DFT results

According to DFT (PBEsol), Li₂NiH₄ (space group I4/mmm) has a volume per atom of 8 Å³/atom.
According to r2SCAN meta-GGA, NbTiO₄ (space group Pmn2₁) has an a-axis lattice constant of 2.970 Å, a length of lattice vector b of 9.487 Å, a unit-cell parameter c of 4.744 Å, a crystal density of 5.088 g/cm^3 and an average nearest-neighbor distance ⟨dNN⟩ of 1.975 Å.
At the DFT (PBEsol) level, ordered W₀.₅Mo₀.₅O₃ (space group P4/mmm) (8 GPa) shows a mean density of states in a window of roughly ±0.2 eV centred on EF of 0.070 states/eV per atom.
At the DFT (PBEsol) level, In3GaAs4 (space group P-43m) (on the lattice of In3GaSb4) shows an average nearest-neighbor distance ⟨dNN⟩ of 2.734 Å and a ⟨d⟩ from the As site to its 4 NNs of 2.782 Å.
According to DFT (PBEsol), Ge₃C₂S₂ (space group P3) has a volume per atom of 19 Å³/atom.
According to DFT (PBEsol), CaMg₂Bi₂ (space group P-3m1) (remark: without LO-TO splitting) has an ω_max(Γ) of 233 1/cm.
According to PET-OMat-S+D3(BJ) (machine-learned potential), AsSb₃Se₂Te₄ (space group Pm) has an E_form of -0.1 eV per atom.
At the CHGNet 0.3.0 (machine-learned potential) level, WO₃ (space group Pm-3m) (biaxial ε∥ = +2%, (110) plane) (remark: without LO-TO splitting) shows an ω_max(Γ) of 551 1/cm.